When Cu-for-Ta substitution in amorphous Ru50Ta50 (avg. over sites) is calculated with r2SCAN (remark: a learned potential made the glass), the Bader charge of Cu is -0.22 e, the Bader volume of Cu is 13.2 Å³, the magnetic moment of Cu is 0.0 μB and the distance from Cu to its nearest atom is 2.60 Å.
When rs-MgO (16-f.u. supercell, 1 Mg replaced with Be) ((001)-oriented film under +1% biaxial strain, space group Cm) is calculated with PBEsol (remark: not checked against measurements), the lowest zone-center optical phonon (32-atom cell, no LO-TO splitting) is 186 cm-1 and the highest zone-center optical phonon (32-atom cell, no LO-TO splitting) is 694 cm-1.
When a single Rh adatom at a B step (with a triangular microfacet) of Rh(111) is calculated with transition-state theory on PBEsol (remark: the same calculation in r2SCAN+rVV10 missed its lab check on barriers; the prefactor is assumed, and may be tenfold off), the rate per path of descending the step by exchange (25 °C) is 1.9e+07 s⁻¹, the rate per path of descending the step by exchange (100 °C) is 2e+08 s⁻¹, the rate per path of descending the step by exchange (250 °C) is 2.9e+09 s⁻¹ and the rate per path of descending the step by exchange (400 °C) is 1.3e+10 s⁻¹.
When an isolated Xe⁰–Ir⁰ atom pair (lowest-energy state found, zero impact parameter, as a function of c.m. collision energy) is calculated with scalar-relativistic LDA (remark: not checked against measurements), the distance of closest approach (at 300 eV) is 1.021 Å, the distance of closest approach (at 1000 eV) is 0.766 Å and the distance of closest approach (at 3000 eV) is 0.565 Å.
We ran HSE06 + Boltzmann transport with a constant mean free path on Ca4In2N (I41/amd, No. 141) (r²SCAN geometry) (remark: not checked against measurements) and found that its transverse orbital magnetoresistance Δρ/ρ (averaged over three axes, with field times mean free path at 100 T nm) is 1.2 %, its transverse orbital magnetoresistance Δρ/ρ (averaged over three axes, with field times mean free path at 1000 T nm) is 38 %, its longitudinal orbital magnetoresistance Δρ/ρ (averaged over three axes, with field times mean free path at 100 T nm) is 0.036 % and its longitudinal orbital magnetoresistance Δρ/ρ (averaged over three axes, with field times mean free path at 1000 T nm) is 0.33 %.
When interstitial oxygen in amorphous indium gallium zinc oxide (In:Ga:Zn = 1:4:1) (site whose q = 0 optimized structure is a peroxide, cation distances 1.96 Å (Ga) and 2.28 Å (In) for one O, 1.97 and 2.11 Å (both Ga) for the other) is calculated with HSE06 (remark: a learned potential made the glass; not checked against measurements, and a related check on crystals missed; the RPA puts such levels lower in energy; one site in one model), the transition level below conduction band (0/-2) is 1.02 eV.
We ran scalar-relativistic PBE0 on an isolated Cl⁰–Pd⁰ atom pair (lowest-energy state found, zero impact parameter, as a function of c.m. collision energy) (remark: not checked against measurements) and found that its distance of closest approach (at 1000 eV) is 0.561 Å and its distance of closest approach (at 3000 eV) is 0.3836 Å.
When aniline adsorbed on bare monoclinic ZrO2(-111) (coverage 0.75 per nm², intact) is calculated with ωB97M-V//r2SCAN+rVV10, the adsorption energy (negative if bound) is -1.86 eV.